We ran DFT (LDA) on a Fe(Ga) center (site 3 of 3) in InGa₃N₄ (space group P3m1) (1 in every 12 substituted) and found that its cell spin magnetic moment is 5 μ_B and its largest single-site spin moment (m_max) is 3.886 μ_B. We ran DFT-PBE on N substituting for O (site 1 of 4) in MgZn3O4 (space group P3m1) (1 in 16) (remark: doubtful: the moment doesn't fit the electron count, so bands are partly filled on this k-mesh) and found that its cell spin magnetic moment is 0.750 μ_B and its largest single-site spin moment (m_max) is 0.265 μ_B. When a Si(Ga) center (next to 1 As and 3 P) in CuPt-ordered Ga₂PAs (space group R3m) (25% Si doping) is calculated with DFT-HSE06 (remark: doubtful), the cell spin magnetic moment is 0.250 μ_B and the largest single-site spin moment (m_max) is 0.058 μ_B. When a Lu(Hf) center in 1T-HfS₂ (space group P-3m1) (1-in-9 doping, with +3% equibiaxial strain parallel to (0001)) is calculated with DFT (LDA) (remark: doubtful), the cell spin magnetic moment is 0.006 μ_B and the largest single-site spin moment (m_max) is 0.000 μ_B. When a neutral Cr(Si) center in a sheet of CrSiTe₃ (30-atom simulation cell) is calculated with DFT-r2SCAN, the cell spin magnetic moment is 20 μ_B and the largest single-site spin moment (m_max) is 3.327 μ_B. We ran DFT-PBEsol on Te substituting for Br in Cs2PdBr4 (space group P4/mmm) (1 in 16) and found that its cell spin magnetic moment is 1 μ_B and its largest single-site spin moment (m_max) is 0.411 μ_B. When a Nb(W) center in a sheet of WSe₂ (25% Nb doping) is calculated with DFT-HSE06 (remark: doubtful), the cell spin magnetic moment is 0.333 μ_B and the largest single-site spin moment (m_max) is 0.100 μ_B. We ran optB86b-vdW on a neutral Siᵢ center in open-framework Si (Si24) (36-atom simulation cell) (remark: doubtful) and found that its cell spin magnetic moment is 0.177 μ_B and its largest single-site spin moment (m_max) is 0.024 μ_B. We ran DFT-PBE on a neutral H vacancy in SrHBr (space group P4/nmm) (24-atom cell) and found that its cell spin magnetic moment is 1 μ_B and its largest single-site spin moment (m_max) is 0.037 μ_B. We ran PBE+D3(BJ) on a Hg(In) center (next to 1 In and 3 Te) in In₃GaTeSe₃ (space group P3m1) (1 in every 12 substituted) (remark: doubtful) and found that its cell spin magnetic moment is 0.334 μ_B and its largest single-site spin moment (m_max) is 0.058 μ_B. When an O(S) center in MnS (space group R-3m) (1 in every 14 substituted) is calculated with DFT-PBEsol, the cell spin magnetic moment is 0.000 μ_B and the largest single-site spin moment (m_max) is 4.049 μ_B. We ran revTPSS on a N(O) center (next to 1 Mg and 3 Zn) in MgZnO₂ (space group P3m1) (16.7% N-doped, under +2.4% (0001) epitaxial strain) and found that its cell spin magnetic moment is 1 μ_B and its largest single-site spin moment (m_max) is 0.462 μ_B. When a Zn(Al) center (site 3 of 4) in GaAl₂N₃ (space group P3m1) (1 in every 16 substituted) is calculated with DFT-PBEsol (remark: doubtful: the moment doesn't fit the electron count, so bands are partly filled on this k-mesh), the cell spin magnetic moment is 0.653 μ_B and the largest single-site spin moment (m_max) is 0.115 μ_B. We ran PBE+D3(BJ) on a Nb(W) center (site 2 of 2) in W₂Mo₂SSe₇ (space group P3m1) (1 in every 6 substituted) (remark: doubtful) and found that its cell spin magnetic moment is 0.500 μ_B and its largest single-site spin moment (m_max) is 0.093 μ_B. We ran DFT-PBEsol on a neutral v(P) center in AlPO₄ (space group I-4) (-1.5% biaxial strain in the (001) plane, 48-atom supercell) and found that its cell spin magnetic moment is 5 μ_B and its largest single-site spin moment (m_max) is 1.031 μ_B. We ran DFT-r2SCAN on a Ga(C) center in CSiO₄ (space group I4₁md) (25% Ga doping) and found that its cell spin magnetic moment is 1 μ_B and its largest single-site spin moment (m_max) is 0.285 μ_B.